DFT results

According to rev-vdW-DF2//r²SCAN+rVV10, the reaction [C2H5S]* + Mo(CO)6 → [C2H5S]Mo(CO)5* + CO at a full inhibitor layer of ethanethiol (bound by EtSH + OH* → C2H5S* + H2O; 4.5 per nm²) on amorphous Al2O3 with 7.2×10¹⁴ OH/cm² (cell footprint 1.11 nm²) (remark: not checked against measurements; one patch of a glass that a learned potential made; the slab has a lower form) has a transition-state energy (relative to the separated reactants) of 0.85 eV, an activation barrier (from the adsorbed state) of 1.22 eV, a reaction energy (from the separated reactants to the adsorbed products) of 0.42 eV and a reaction energy (from the separated reactants to the separated products) of 0.42 eV.

According to rev-vdW-DF2//r²SCAN+rVV10, the reaction Mo(cht)(CO)3 → C10H7MoO3* + H* (by C-H scission; Mo(cht)(CO)3 = tricarbonyl(cycloheptatriene)molybdenum) at a full inhibitor layer of acetic acid (bound by AcOH → C2H3O2* + ½ H2; 7.4 per nm²) on bare W(110) (1.48 nm² cell) (remark: not checked against measurements; from a constrained structure, not a true saddle; the inhibitors move aside, over an unknown barrier) has a transition-state energy (relative to the separated reactants) of 6.96 eV, an activation barrier (from the adsorbed state) of 7.53 eV and a shift of the transition-state energy by the inhibitor (inhibited less uninhibited surface, each at its best site) of 12.21 eV.

According to r²SCAN+rVV10, the reaction O-[C3H9Si]* + HfCp(NMe2)3 → O-Hf(C5H5)(NMe2)2* + [C3H9Si]NMe2 (HfCp(NMe2)3 = (cyclopentadienyl)tris(dimethylamido)hafnium) at a full inhibitor layer of (dimethylamino)trimethylsilane (bound by SiMe3(NMe2) + H* → SiC3H9* + C2H7N; 2.8 per nm²) on amorphous SiO2 with 4.1 OH per nm² (1.45 nm² cell) (remark: not checked against measurements; an unconfirmed saddle; one patch of a glass that a learned potential made; the slab has a lower form) has a transition-state energy (relative to the separated reactants) of 2.00 eV and an activation barrier (from the adsorbed state) of 2.64 eV.

At the rev-vdW-DF2//r²SCAN+rVV10 level, the etch step (*N)2SiF2 + HF(g) + iPrOH(g) → (*N)SiF3 + *NH + CH3(CH(CH3)(OH))(g) (HF breaking the Si-N back bond, with iPrOH as the proton's relay; once the site has reacted with 1 HF; the site also has a dative bond to *NH2) on β-Si3N4(0001) with 6.0 NH2 and 6.0 NH per nm² (1.50 nm² cell) (remark: r2SCAN+rVV10 missed its lab check on barriers; a lower path may exist) shows a transition-state energy (relative to the separated reactants) of -0.19 eV and a reverse barrier (from the adsorbed products) of 0.84 eV.

According to r²SCAN+rVV10, the reaction [C5H14NSi]* + AlMe3 → Me* + [C5H14NSi]AlMe2* (AlMe3 = trimethylaluminium) at a full inhibitor layer of (dimethylamino)trimethylsilane (bound by SiMe3(NMe2) → SiC5H14N* + ½ H2; 1.9 per nm²) on clean ruthenium (0001) surface (cell footprint 1.57 nm²) (remark: not checked against measurements; an unconfirmed saddle) has a transition-state energy (relative to the separated reactants) of 0.66 eV and an activation barrier (from the adsorbed state) of 1.43 eV.